Simulation summary

Q: What does PET-MAD-S 1.6 (machine-learned potential) give for RhLa₂As₂ (#194)?
A: The bulk modulus is 78 GPa.